Calculated properties

compound  symmetry  method  remark  maximum zone-center phonon frequency (no LO-TO splitting) [cm⁻¹]
Fe2Ga2Ge  P-3m1  HSE06  not the ground state; without LO-TO splitting  258